Computed values

Y2Ga2AlInN6 (P1, #1) was studied in PET-MAD-S 1.6+D3(BJ) (machine-learned potential), where its volume equals 14 Å³/atom. the WRuO4 (100) surface (Cmmm, #65) (10.1 Å slab) was studied in PET-MAD-S 1.6 (machine-learned potential), where its surface energy equals 1.7 J/m2. Na2ReI6 (R-3) was studied in SCAN, where its net moment equals 0.3 μB/atom. thortveitite-type Sc2Ge2O7 was studied in DFT-PBE, where its energy of formation equals -2.5 eV/atom. Within HSE06@PBE, the MgCdSSe (11-20) surface (P3m1, #156) (6.3 Å slab) is found to have an ionization energy of 6.6 eV. Within DFT-PBE, Li2NbBiO6 (R-3, #148) is found to have an energy of formation of -1.9 eV/atom. Ta2Nb3N5 (Amm2, #38) was studied in PET-MAD-S 1.6 (machine-learned potential) (remark: without LO-TO splitting), where its top optical phonon equals 747 cm-1. Ta2NbSi6 (C222, #21) was studied in PET-OMat-S (machine-learned potential) (remark: without LO-TO splitting), where its top optical phonon equals 394 cm-1. The (10-10) surface of SnGe (P63/mmc) (6.7 Å film) was studied in DFT-PBEsol (remark: doubtful), where its density of states within about 0.2 eV of the Fermi level equals 0.563 states/eV per atom. Ca substituting for K in K2MgH4 (I4/mmm) (under +3.6% of biaxial strain in the (001) plane, 1 in 18) was studied in DFT-PBEsol, where its theoretical widest gap near the Fermi level equals 3.037 eV and its theoretical gap between filled and empty levels equals 0.000 eV. TiMoC (P3m1, #156) was studied in DFT-PBE, where its lattice constant a equals 3.012 Å, its lattice constant c equals 4.819 Å, its density equals 6.832 g/cm³, its mean distance to the nearest neighbour equals 2.117 Å and its shortest distance between two atoms equals 2.114 Å. The (100) surface of MgZn5O6 (C2) (9.7 Å film) was studied in DFT-PBEsol, where its ionization energy equals 6.2 eV. The (110) surface of zinc-blende GaN (F-43m) (11.1 Å film) was studied in DFT-PBEsol, where its theoretical band gap equals 1.6 eV. Experiment gives bulk GaN (cubic, F-43m) a band gap of 3.3 eV. the cubic K3Sb (110) surface (17.4 Å slab) was studied in PBEsol+D3(BJ) (remark: doubtful: it includes the strain energy of another functional's geometry), where its surface energy equals 0.5 J/m2. A (10-10) film of AlAs (about 14 Å thick, with P for the outermost As) was studied in DFT-HSE06, where its theoretical band gap equals 2.3 eV. Within r2SCAN+D3(BJ), the (001) surface of β-Ag2Te (P21/c) (3.9 Å film) is found to have an electron affinity of 4.0 eV.